Relaxed structures from a DFT study of As on Si's site next to P on C's site in SiC (P63mc)

They can include metastable forms and reference structures, such as a clean host or a free molecule. Learned potentials proposed many of the starting structures, and made any amorphous part.

A periodic cell (AsC79PSi79), relaxed in HSE06:
160
Lattice="-6.1558 10.6622 0 7.6948 -2.6655 -10.0772 -12.3116 -5.3311 0" pbc="T T T"
Si 1.552 -2.635 -10.056
Si 4.611 -2.625 -10.058
Si 0.018 -0.018 -10.075
Si 1.577 2.658 -10.074
Si 0.027 5.323 -10.074
Si 3.078 5.328 -10.076
Si -4.791 2.566 -10.006
Si -1.368 2.572 -10.003
As -3.076 5.988 -9.83
C -6.152 -5.321 -8.192
C -3.078 -5.333 -8.194
C -7.696 -2.668 -8.191
C -4.616 -2.66 -8.195
C -1.54 -2.666 -8.194
C 1.512 -2.646 -8.163
C 4.645 -2.644 -8.164
C -9.237 -0.003 -8.186
C -6.168 -0.009 -8.191
C -3.075 0.002 -8.193
C 0.004 0.001 -8.185
C 3.077 -0.003 -8.19
C -10.773 2.663 -8.189
C -7.705 2.658 -8.189
C 1.546 2.662 -8.183
C -6.152 5.328 -8.195
C -0.003 5.33 -8.185
C -4.65 2.638 -8.148
C -1.507 2.643 -8.145
C -3.077 5.301 -8.027
Si -4.619 -6.221 -7.567
Si -3.077 -3.552 -7.572
Si -6.154 -3.549 -7.569
Si -0.003 -3.549 -7.555
Si -7.702 -0.896 -7.557
Si -4.618 -0.883 -7.57
Si -1.534 -0.89 -7.561
Si 4.623 -0.88 -7.556
Si -9.242 1.775 -7.556
Si -3.077 1.771 -7.552
Si 3.082 1.771 -7.557
Si -7.695 4.437 -7.568
Si 1.541 4.439 -7.552
Si -3.078 7.149 -7.554
Si 1.533 -0.886 -7.545
Si -6.184 1.757 -7.534
Si 0.024 1.761 -7.527
Si -4.638 4.421 -7.531
Si -1.518 4.423 -7.525
Si 0.003 7.116 -7.547
C -7.706 -6.217 -5.669
C -9.236 -3.557 -5.665
C -3.076 -3.552 -5.68
C -6.156 -3.55 -5.677
C -10.771 -0.89 -5.658
C -7.697 -0.89 -5.664
C -4.617 -0.872 -5.684
C -1.538 -0.888 -5.667
C 1.536 -0.885 -5.653
C -12.311 1.776 -5.653
C -9.237 1.777 -5.66
C -6.166 1.774 -5.653
C -3.076 1.784 -5.663
C -10.774 4.442 -5.673
C -7.687 4.436 -5.679
C -6.154 7.102 -5.663
C 0.007 1.772 -5.643
C -4.624 4.44 -5.649
C -1.528 4.441 -5.641
C -3.078 7.125 -5.645
Si -6.171 -5.335 -5.074
Si -7.7 -2.669 -5.051
Si -1.534 -2.669 -5.052
Si -4.616 -2.644 -5.082
Si -9.22 5.325 -5.078
Si -10.769 -2.666 -5.032
Si -12.306 0.002 -5.027
Si -9.234 0 -5.036
Si -6.159 0.001 -5.043
Si -3.076 0.007 -5.048
Si -0.001 -0.004 -5.029
Si 3.072 0 -5.038
Si -10.775 2.667 -5.037
Si -7.699 2.665 -5.037
Si -4.62 2.666 -5.037
Si -1.535 2.666 -5.029
Si -6.157 5.33 -5.037
Si -3.077 5.34 -5.042
Si -4.616 7.998 -5.034
Si -1.543 8 -5.035
C -7.703 -2.671 -3.167
C -4.616 -2.637 -3.204
C -6.155 0.005 -3.161
C -3.077 0.009 -3.164
C -7.694 2.669 -3.151
C -4.616 2.67 -3.157
C -12.335 5.322 -3.193
C -9.21 5.322 -3.196
C -6.153 5.33 -3.15
C -3.077 5.332 -3.151
C -7.688 7.992 -3.167
C -9.242 -5.334 -3.15
C -10.773 -2.665 -3.146
C -12.307 0.004 -3.142
C -9.232 0.002 -3.148
C -0.006 -0.002 -3.143
C -13.851 2.668 -3.146
C -10.771 2.672 -3.144
C -1.538 2.668 -3.146
C -4.622 7.996 -3.145
Si -10.772 6.22 -2.725
Si -6.17 -1.773 -2.557
Si -3.063 -1.77 -2.557
Si -10.78 -4.443 -2.517
Si -7.706 -4.446 -2.53
Si -12.312 -1.774 -2.516
Si -9.236 -1.777 -2.52
Si -13.851 0.888 -2.52
Si -10.769 0.891 -2.515
Si -7.692 0.892 -2.515
Si -4.616 0.897 -2.527
Si -1.541 0.894 -2.511
Si -15.394 3.551 -2.52
Si -12.317 3.554 -2.522
Si -9.228 3.556 -2.523
Si -6.153 3.554 -2.52
Si -3.078 3.556 -2.52
Si -7.686 6.219 -2.529
Si -4.613 6.219 -2.52
Si -6.157 8.884 -2.517
C -6.278 -1.724 -0.688
C -9.109 8.945 -0.688
C -10.794 -4.442 -0.625
C -12.31 -1.767 -0.625
C -9.247 -1.777 -0.626
C -13.853 0.874 -0.627
C -10.769 0.893 -0.624
C -7.694 0.898 -0.624
C -4.616 0.919 -0.647
C -1.535 0.916 -0.621
C -15.396 3.547 -0.625
C -12.339 3.514 -0.623
C -9.209 3.526 -0.624
C -6.15 3.555 -0.624
C -3.076 3.557 -0.626
C -13.908 6.206 -0.628
C -7.642 6.212 -0.626
C -4.6 6.219 -0.624
P -10.775 6.339 -0.578
C -6.147 8.886 -0.622
Si -13.846 -2.653 -0.003
Si -10.782 -2.663 -0.004
Si -7.724 -2.676 -0.004
Si -12.307 0.004 -0.005
Si -9.227 0.004 -0.004
Si -0.016 0.004 -0.001
Si -13.873 2.635 -0.002
Si -10.769 2.665 0
Si -4.612 2.671 -0.006
Si -15.433 5.32 -0.001
Si -3.073 5.324 -0.002

A periodic cell (AsC79PSi79, charge +2), relaxed in HSE06:
160
Lattice="-6.1558 10.6622 0 7.6948 -2.6655 -10.0772 -12.3116 -5.3311 0" pbc="T T T"
Si -1.535 -2.663 -10.072
Si 1.54 -2.657 -10.071
Si -6.175 -0.02 -10.051
Si 0.008 -0.003 -10.071
Si -7.721 2.658 -10.051
Si -4.641 2.651 -10.066
Si 1.548 2.662 -10.074
Si 0.006 5.333 -10.072
Si 3.074 5.327 -10.075
Si -0.007 -5.31 -10.047
Si -3.063 -0.017 -10.046
Si -1.497 2.649 -10.037
Si -3.071 5.373 -10.039
C -6.156 -5.331 -8.184
C -3.067 -5.328 -8.202
C -7.704 -2.66 -8.202
C -4.608 -2.658 -8.202
C -1.535 -2.664 -8.186
C 1.539 -2.665 -8.186
C 4.614 -2.675 -8.2
C -9.236 -0.002 -8.187
C -6.16 -0.004 -8.176
C -3.072 -0.001 -8.174
C -0.001 0 -8.185
C 3.068 0.003 -8.202
C -10.773 2.654 -8.202
C -7.7 2.663 -8.176
C -4.616 2.665 -8.191
C -1.533 2.665 -8.172
C 1.539 2.665 -8.187
C -6.153 5.337 -8.174
C -3.076 5.334 -8.173
C 0 5.33 -8.188
Si -4.592 -6.235 -7.609
Si -3.074 -3.552 -7.572
Si -6.157 -3.525 -7.609
Si -7.702 -0.889 -7.556
Si -4.615 -0.885 -7.559
Si 1.536 -0.888 -7.558
Si 4.591 -0.902 -7.603
Si -9.237 1.77 -7.556
Si -6.16 1.774 -7.552
Si -3.075 1.776 -7.551
Si 3.076 1.777 -7.565
Si -7.69 4.442 -7.559
Si -4.617 4.443 -7.552
Si 1.539 4.441 -7.556
Si -3.081 7.112 -7.551
Si -0.001 7.106 -7.565
Si 0.002 -3.548 -7.549
Si -1.534 -0.89 -7.55
Si 0.007 1.773 -7.547
Si -1.533 4.445 -7.548
C -7.725 -6.237 -5.709
C -9.235 -3.553 -5.666
C -3.074 -3.553 -5.668
C -6.155 -3.516 -5.713
C -10.773 -0.889 -5.662
C -7.696 -0.887 -5.663
C -4.615 -0.881 -5.663
C -1.539 -0.889 -5.659
C 1.536 -0.888 -5.663
C -12.311 1.775 -5.666
C -9.233 1.775 -5.663
C -6.155 1.777 -5.661
C -3.078 1.781 -5.663
C 0.001 1.776 -5.658
C -10.739 4.424 -5.713
C -7.686 4.441 -5.663
C -4.615 4.439 -5.664
C -1.537 4.443 -5.66
C -6.153 7.11 -5.658
C -3.079 7.106 -5.66
Si -6.152 -5.329 -5.369
Si -7.708 -2.658 -5.053
Si -4.606 -2.651 -5.082
Si 3.064 0.006 -5.051
Si -10.772 2.65 -5.053
Si -9.216 5.333 -5.082
Si -1.54 7.982 -5.05
Si -1.531 -2.661 -5.041
Si -9.235 -0.001 -5.044
Si -6.158 0.002 -5.042
Si -3.073 0.008 -5.043
Si -0.003 0.001 -5.039
Si -7.693 2.662 -5.042
Si -4.616 2.665 -5.038
Si -1.538 2.667 -5.039
Si 1.535 2.667 -5.039
Si -6.145 5.332 -5.043
Si -3.078 5.325 -5.041
Si 0.001 5.326 -5.039
Si -4.615 7.999 -5.037
C -9.285 -5.334 -3.151
C -7.716 -2.623 -3.151
C -4.595 -2.587 -3.168
C -9.227 0.004 -3.156
C -6.155 0.003 -3.152
C -3.076 0.021 -3.154
C -0.021 -0.002 -3.151
C -13.878 2.622 -3.151
C -10.746 2.626 -3.151
C -7.689 2.666 -3.152
C -4.62 2.661 -3.151
C -1.54 2.669 -3.151
P -12.373 5.295 -3.207
C -9.153 5.31 -3.167
C -6.134 5.326 -3.155
C -3.086 5.313 -3.154
C -10.777 -2.664 -3.148
C -12.31 -0.003 -3.148
C -7.691 7.997 -3.149
C -4.615 7.996 -3.148
Si -10.82 -4.441 -2.518
Si -12.318 -1.779 -2.52
Si -9.256 -1.746 -2.518
Si -6.178 -1.748 -2.5
Si -3.036 -1.724 -2.514
Si -13.871 0.846 -2.519
Si -10.756 0.854 -2.518
Si -7.692 0.89 -2.516
Si -4.619 0.894 -2.518
Si -1.543 0.901 -2.52
Si -15.4 3.547 -2.503
Si -9.218 3.521 -2.5
Si -3.083 3.544 -2.52
Si -6.148 3.553 -2.518
Si -7.627 6.229 -2.512
Si -4.606 6.217 -2.519
As -10.601 6.318 -2.453
Si -6.15 8.888 -2.518
Si -7.925 -4.31 -2.423
Si -12.311 3.288 -2.423
C -10.78 -4.443 -0.625
C -12.312 -1.777 -0.626
C -9.233 -1.772 -0.626
C -6.156 -1.779 -0.615
C -13.854 0.882 -0.626
C -10.767 0.887 -0.625
C -7.694 0.889 -0.623
C -4.619 0.888 -0.626
C -1.541 0.89 -0.626
C -12.312 3.521 -0.581
C -15.388 3.554 -0.614
C -9.235 3.554 -0.614
C -6.158 3.556 -0.627
C -3.081 3.551 -0.626
C -13.879 6.236 -0.58
C -7.688 6.22 -0.623
C -4.617 6.22 -0.628
C -9.23 8.887 -0.627
C -6.155 8.882 -0.628
C -10.75 6.232 -0.549
Si -10.772 -2.662 -0.01
Si -12.308 -0.001 -0.009
Si -3.078 0.005 -0.006
Si -0.006 -0.006 -0.008
Si -4.621 2.667 -0.009
Si -1.541 2.666 -0.008
Si -3.086 5.327 -0.009

A periodic cell (AsC79PSi79, charge +2), relaxed in HSE06:
160
Lattice="-6.1558 10.6622 0 7.6948 -2.6655 -10.0772 -12.3116 -5.3311 0" pbc="T T T"
Si -0.037 -5.334 -10.067
Si 1.524 -2.607 -10.068
Si 4.637 -2.598 -10.07
Si -3.078 -0.006 -10.072
Si 0.023 -0.02 -10.074
Si 1.59 2.662 -10.072
Si 0.037 5.328 -10.062
Si 3.077 5.329 -10.074
Si -4.859 2.535 -9.975
Si -1.3 2.539 -9.972
As -3.076 5.535 -9.998
C -6.155 -5.326 -8.193
C -3.077 -5.328 -8.194
C -7.694 -2.665 -8.191
C -4.615 -2.659 -8.194
C -1.537 -2.661 -8.192
C 1.539 -2.659 -8.185
C 4.616 -2.66 -8.188
C -9.236 0.001 -8.187
C -6.165 -0.001 -8.189
C -3.076 0.005 -8.191
C 0.004 0.001 -8.185
C 3.077 0.004 -8.19
C -10.778 2.667 -8.191
C -7.705 2.662 -8.189
C 1.546 2.665 -8.182
C -6.156 5.335 -8.191
C 0.002 5.334 -8.185
C -4.645 2.653 -8.141
C -1.511 2.654 -8.138
C -3.077 5.358 -8.106
Si -4.618 -6.218 -7.568
Si -6.155 -3.548 -7.568
Si -3.077 -3.549 -7.57
Si -0.005 -3.546 -7.554
Si -7.701 -0.893 -7.555
Si -4.621 -0.882 -7.568
Si -1.537 -0.887 -7.555
Si 4.615 -0.877 -7.564
Si -9.244 1.776 -7.553
Si 3.086 1.778 -7.552
Si -7.701 4.439 -7.566
Si 0.003 7.117 -7.551
Si 1.541 -0.88 -7.548
Si -6.19 1.76 -7.522
Si -3.078 1.765 -7.543
Si 0.032 1.762 -7.515
Si -4.65 4.437 -7.53
Si -1.504 4.439 -7.526
Si 1.548 4.441 -7.548
Si -3.078 7.162 -7.508
C -7.709 -6.223 -5.679
C -9.233 -3.553 -5.66
C -6.157 -3.548 -5.674
C -3.076 -3.549 -5.676
C -10.773 -0.887 -5.658
C -7.697 -0.887 -5.661
C -4.617 -0.868 -5.68
C -1.539 -0.884 -5.662
C 1.536 -0.887 -5.659
C -12.314 1.781 -5.66
C -9.237 1.78 -5.66
C -3.076 1.785 -5.66
C -10.773 4.444 -5.676
C -7.681 4.437 -5.681
C -4.614 4.446 -5.656
C -1.537 4.448 -5.652
C -6.155 7.11 -5.662
C -6.164 1.777 -5.646
C 0.009 1.775 -5.64
C -3.08 7.118 -5.641
Si -6.175 -5.338 -5.09
Si -4.616 -2.64 -5.094
Si -9.215 5.323 -5.091
Si -10.766 -2.662 -5.029
Si -7.697 -2.664 -5.046
Si -1.538 -2.662 -5.047
Si -12.306 0.006 -5.032
Si -9.235 0.003 -5.038
Si -6.161 0.002 -5.042
Si -3.076 0.008 -5.047
Si 0 -0.001 -5.03
Si 3.073 0.002 -5.041
Si -13.849 2.671 -5.033
Si -10.774 2.67 -5.041
Si -7.7 2.667 -5.038
Si -4.618 2.665 -5.034
Si -1.535 2.668 -5.03
Si -6.155 5.335 -5.04
Si -3.077 5.335 -5.029
Si -4.623 8.004 -5.028
C -9.24 -5.332 -3.152
C -4.616 -2.629 -3.196
C -6.156 0.008 -3.153
C -3.077 0.012 -3.156
C -7.693 2.671 -3.151
C -12.34 5.32 -3.202
C -9.206 5.321 -3.204
C -6.152 5.332 -3.153
C -10.771 -2.662 -3.144
C -7.696 -2.664 -3.148
C -12.31 0.006 -3.148
C -9.234 0.005 -3.149
C -0.003 0 -3.145
C -13.855 2.668 -3.148
C -10.774 2.673 -3.145
C -4.616 2.67 -3.149
C -1.537 2.672 -3.148
C -3.078 5.333 -3.149
C -7.694 7.998 -3.149
C -4.622 7.998 -3.145
Si -10.773 6.222 -2.815
Si -6.167 -1.761 -2.559
Si -3.066 -1.759 -2.561
Si -10.778 -4.439 -2.521
Si -7.71 -4.444 -2.535
Si -12.31 -1.771 -2.519
Si -9.239 -1.771 -2.521
Si -13.851 0.888 -2.52
Si -10.773 0.892 -2.519
Si -7.698 0.895 -2.527
Si -4.617 0.897 -2.524
Si -1.535 0.899 -2.523
Si -12.321 3.549 -2.531
Si -15.395 3.555 -2.52
Si -9.228 3.551 -2.533
Si -6.152 3.556 -2.522
Si -3.076 3.558 -2.518
Si -7.682 6.22 -2.534
Si -4.612 6.222 -2.519
Si -6.153 8.89 -2.518
C -10.794 -4.437 -0.627
C -12.308 -1.767 -0.626
C -9.237 -1.77 -0.626
C -6.205 -1.721 -0.638
C -13.853 0.874 -0.628
C -10.771 0.895 -0.625
C -7.7 0.891 -0.63
C -4.617 0.895 -0.625
C -1.531 0.909 -0.629
C -12.34 3.516 -0.626
C -9.21 3.523 -0.627
C -15.398 3.553 -0.626
C -6.15 3.555 -0.625
C -3.077 3.554 -0.626
C -13.908 6.22 -0.627
P -10.774 6.152 -0.649
C -7.639 6.222 -0.626
C -4.597 6.223 -0.626
C -9.182 8.946 -0.638
C -6.156 8.891 -0.624
Si -10.781 -2.661 -0.003
Si -13.844 -2.649 -0.003
Si -15.383 -0.006 0
Si -12.309 0.003 -0.003
Si -9.239 0.005 0
Si -0.008 0.007 0.001
Si -13.882 2.63 0
Si -4.611 2.676 0.001
Si -15.443 5.324 0.001

A periodic cell (AsC79PSi79, charge +1, net moment 1 μB), relaxed in HSE06:
160
Lattice="-6.1558 10.6622 0 7.6948 -2.6655 -10.0772 -12.3116 -5.3311 0" pbc="T T T"
Si -0.04 -5.335 -10.075
Si 1.532 -2.622 -10.067
Si 4.629 -2.615 -10.068
Si -9.231 -0.001 -10.075
Si -3.077 0.002 -10.074
Si 0.018 -0.015 -10.075
Si 1.585 2.66 -10.073
Si 0.038 5.327 -10.069
Si -4.826 2.559 -9.988
Si -1.333 2.564 -9.985
As -3.077 5.757 -9.917
C -6.155 -5.325 -8.193
C -3.079 -5.33 -8.194
C -7.695 -2.667 -8.191
C -4.616 -2.659 -8.194
C -1.538 -2.663 -8.193
C 1.53 -2.66 -8.179
C 4.627 -2.66 -8.181
C -9.236 -0.001 -8.187
C -6.166 -0.004 -8.19
C -3.076 0.005 -8.192
C 0.005 0 -8.185
C 3.077 -0.002 -8.191
C -10.776 2.665 -8.19
C -7.706 2.661 -8.189
C 1.547 2.663 -8.183
C -6.154 5.33 -8.193
C 0 5.331 -8.184
C -4.648 2.646 -8.143
C -1.508 2.649 -8.14
C -3.077 5.323 -8.049
Si -4.619 -6.219 -7.567
Si -3.077 -3.55 -7.571
Si -6.155 -3.549 -7.569
Si -0.003 -3.549 -7.555
Si -7.701 -0.894 -7.557
Si -4.62 -0.882 -7.57
Si -1.536 -0.889 -7.558
Si 4.619 -0.883 -7.562
Si -9.243 1.776 -7.554
Si 3.084 1.773 -7.556
Si -7.699 4.439 -7.566
Si 1.545 4.44 -7.55
Si 1.538 -0.888 -7.549
Si -6.188 1.759 -7.528
Si -3.077 1.77 -7.547
Si 0.029 1.761 -7.521
Si -4.645 4.427 -7.525
Si -1.51 4.428 -7.52
Si -3.078 7.148 -7.527
Si 0.003 7.115 -7.549
C -7.706 -6.221 -5.674
C -9.235 -3.556 -5.664
C -6.157 -3.548 -5.676
C -3.076 -3.549 -5.678
C -10.772 -0.888 -5.658
C -7.698 -0.888 -5.663
C -4.617 -0.868 -5.683
C -1.539 -0.885 -5.665
C 1.536 -0.888 -5.658
C -12.313 1.779 -5.656
C -9.238 1.779 -5.66
C -3.076 1.786 -5.661
C -10.774 4.444 -5.674
C -7.685 4.438 -5.679
C -6.154 7.106 -5.664
C -6.166 1.777 -5.649
C 0.008 1.774 -5.642
C -4.621 4.443 -5.648
C -1.53 4.445 -5.642
C -3.079 7.122 -5.641
Si -6.173 -5.335 -5.081
Si -7.7 -2.666 -5.051
Si -1.535 -2.665 -5.052
Si -4.616 -2.64 -5.089
Si -9.219 5.326 -5.083
Si -10.768 -2.664 -5.031
Si -12.305 0.005 -5.028
Si -9.235 0.002 -5.037
Si -6.161 0.003 -5.044
Si -3.076 0.009 -5.048
Si 0 -0.003 -5.031
Si 3.072 0 -5.041
Si -13.851 2.67 -5.033
Si -10.774 2.67 -5.039
Si -7.7 2.667 -5.037
Si -4.62 2.666 -5.033
Si -1.534 2.667 -5.028
Si -6.157 5.333 -5.036
Si -3.077 5.337 -5.033
Si -4.619 8.001 -5.031
C -9.241 -5.332 -3.152
C -7.703 -2.667 -3.161
C -4.617 -2.627 -3.201
C -6.157 0.01 -3.159
C -3.076 0.012 -3.161
C -7.695 2.673 -3.151
C -4.616 2.669 -3.151
C -12.336 5.325 -3.195
C -9.211 5.326 -3.197
C -7.689 7.995 -3.162
C -10.773 -2.662 -3.146
C -12.308 0.007 -3.144
C -9.233 0.005 -3.148
C -0.004 0 -3.145
C -13.852 2.67 -3.146
C -10.772 2.675 -3.144
C -1.537 2.671 -3.146
C -6.153 5.332 -3.15
C -3.077 5.333 -3.148
C -4.621 7.998 -3.145
Si -10.773 6.229 -2.769
Si -6.173 -1.764 -2.562
Si -3.061 -1.762 -2.563
Si -10.779 -4.44 -2.52
Si -7.709 -4.442 -2.533
Si -12.311 -1.771 -2.517
Si -9.238 -1.772 -2.521
Si -13.851 0.89 -2.519
Si -10.771 0.894 -2.516
Si -7.697 0.896 -2.521
Si -4.617 0.896 -2.526
Si -1.537 0.898 -2.517
Si -15.394 3.554 -2.52
Si -12.317 3.555 -2.526
Si -9.229 3.558 -2.527
Si -6.153 3.556 -2.52
Si -3.077 3.557 -2.519
Si -7.684 6.222 -2.531
Si -4.612 6.221 -2.519
Si -6.154 8.888 -2.518
C -6.259 -1.717 -0.672
C -9.129 8.95 -0.672
C -10.794 -4.437 -0.626
C -12.311 -1.765 -0.626
C -9.246 -1.77 -0.626
C -13.853 0.878 -0.626
C -10.771 0.898 -0.624
C -7.7 0.9 -0.627
C -4.617 0.899 -0.635
C -1.532 0.915 -0.625
C -12.336 3.524 -0.624
C -9.213 3.534 -0.625
C -15.396 3.552 -0.625
C -6.149 3.555 -0.624
C -3.077 3.555 -0.625
C -13.91 6.217 -0.628
C -7.638 6.219 -0.626
C -4.598 6.222 -0.624
P -10.774 6.275 -0.605
C -6.147 8.89 -0.623
Si -13.845 -2.65 -0.003
Si -10.784 -2.66 -0.004
Si -15.383 -0.006 -0.001
Si -12.308 0.006 -0.004
Si -9.235 0.007 -0.002
Si -0.011 0.007 0
Si -13.875 2.637 0
Si -4.611 2.669 -0.003
Si -15.439 5.324 0
